formula  space group  case  theory  ΔH_f [eV/atom]  measured
ordered Cd0.8Zn0.2S  R3m, #160  -  r2SCAN  -0.82  -
B2 CoGa  Pm-3m  -  OFR2  -0.26  formation enthalpy -71 kJ/mol (B2)
Fe5B3  I4/mcm, #140  -  r2SCAN  -0.24  -
NdCu4Hg  F-43m, #216  -  r2SCAN  -0.21  -
AlSb (aluminum antimonide)  P63/mmc, #194  -  r2SCAN+rVV10  0.01  AlSb (cubic, F-43m): formation enthalpy -50.2 kJ/mol, or -0.26 eV/atom (298 K)
Ti3Rh2In3  P-62m, #189  -  r2SCAN  -0.56  -
CaBe2Ge2-type NdIr2Si2  -  -  r2SCAN  -1.12  -
Sc2MoGe2  P4/mbm, #127  nonmagnetic calculation  r2SCAN  -0.67  -